SrIn2Ge [P21/m] | DFT (r2SCAN) | lightness (L*): 81 | a* coordinate in CIELAB color space: 0.00 | b* value: 3 | C* value in CIELAB color space: 3
V4W5Mo4 [C2/m] | DFT (r2SCAN) | lightness (L*): 80 | a* coordinate in CIELAB color space: 2 | b* value: 0.00 | C* value in CIELAB color space: 2
Hf6IrTe2 [P-62m] | DFT (r2SCAN) | lightness (L*): 78 | a* coordinate in CIELAB color space: 1 | b* value: 1 | C* value in CIELAB color space: 1
Ca2NiIr3Si4 [P-4m2] | DFT (r2SCAN) | lightness (L*): 81 | a* coordinate in CIELAB color space: 5 | b* value: 10 | C* value in CIELAB color space: 11
Sc4NiCu2Ga [R-3m] | DFT (r2SCAN) | lightness (L*): 70 | a* coordinate in CIELAB color space: 0.00 | b* value: 0.00 | C* value in CIELAB color space: 0.00
Th3Au2Si4 [C2/m] | DFT (r2SCAN) | lightness (L*): 76 | a* coordinate in CIELAB color space: 4 | b* value: 4 | C* value in CIELAB color space: 5
Y3Cu2Ga4 [C2/m] | DFT (r2SCAN) | lightness (L*): 75 | a* coordinate in CIELAB color space: 5 | b* value: 9 | C* value in CIELAB color space: 10
type-II clathrate Na3Si17 | DFT (r2SCAN) | lightness (L*): 62 | a* coordinate in CIELAB color space: -3 | b* value: -11 | C* value in CIELAB color space: 11
Sm2Ni3Si5 [Ibam] | DFT (r2SCAN) | lightness (L*): 75 | a* coordinate in CIELAB color space: 0.00 | b* value: 1 | C* value in CIELAB color space: 1
Y6Au2Zn [Immm] | DFT (r2SCAN) | lightness (L*): 79 | a* coordinate in CIELAB color space: 2 | b* value: 4 | C* value in CIELAB color space: 5
Zr5Ge2Sb [I4/mcm] | DFT (r2SCAN) | lightness (L*): 73 | a* coordinate in CIELAB color space: 0.00 | b* value: 2 | C* value in CIELAB color space: 2
Ca2Rh5AlB2 [P4/mbm] | DFT (r2SCAN) | lightness (L*): 74 | a* coordinate in CIELAB color space: 0.00 | b* value: 5 | C* value in CIELAB color space: 5